Simulation summary

1. cubic aluminum arsenide: PET-OMAD-S (machine-learned potential) bulk modulus 67 GPa; vs experiment: bulk modulus = 77 GPa (zincblende)
2. orthorhombic Ti2CoRuPt2Cu2 (#47), SL with (m, n) = (1, 1): SevenNet-l3i5 (machine-learned potential) formation energy -0.47 eV/atom
3. Zn2SeS (P3m1), 2 + 2 superlattice: PBEsol density 4.834 g/cm³, mean distance to the nearest neighbour 2.359 Å, lattice constant a 3.882 Å, lattice constant c 12.72 Å, mean distance from S to its 4 nearest neighbours 2.346 Å, mean distance from Se to its 4 nearest neighbours 2.416 Å
4. GeSb2S4, 2D sheet, bilayer, 180° twist, S above subsurface S: LDA density of states within about 0.2 eV of the Fermi level 0.131 states/eV per atom
5. monoclinic AlVSe4 (#10): HSE06 net magnetic moment 0.09 μB/atom
6. monoclinic BaSrO4 (#12), SL with (m, n) = (2, 2): PBEsol hole mass (harmonic mean over directions) 1.855 m_e
7. molybdenum ditelluride (MoTe2), 2D sheet: LDA ionization energy 5.09 eV
8. cadmium chloride (CdCl2), 2D sheet, parallel-stacked bilayer, Cl on top of Cl: HSE06@PBE computed smallest direct gap 5.151 eV
9. orthorhombic ErThAu2 (#51), SL with (m, n) = (1, 1): PET-OMat-S (machine-learned potential) shear modulus (Hill average) 16.87 GPa, Young's modulus (Hill average) 47.61 GPa, Poisson's ratio (Hill average) 0.411, longitudinal speed of sound in a polycrystal 2.917 km/s, transverse speed of sound in a polycrystal 1.134 km/s, elastic Debye temperature 130.7 K
10. orthorhombic Ta2AsP (#44): PBE+SOC density of states within about 0.4 eV of the Fermi level 0.190 states/eV per atom
11. L12 NbCo3 (#221): RPBE density of states within about 0.4 eV of the Fermi level 1.110 states/eV per atom
12. tetragonal rutile vanadium dioxide: PBEsol density of states within about 0.4 eV of the Fermi level 0.538 states/eV per atom, spin polarisation near the Fermi level 71.43 %, largest spin moment on one atom 1.016 μB
13. TaNbCTe (Imm2): rVV10 computed band gap 0.00 eV
14. ZrTiBr2, sheet, two layers, turned 180°, Br over Ti: r²SCAN density of states within about 0.2 eV of the Fermi level 0.564 states/eV per atom
15. NiClBr, 2D sheet: LDA formation energy -0.67 eV/atom
16. Nb2TiCN2 (Pm): r²SCAN formation energy -1.02 eV/atom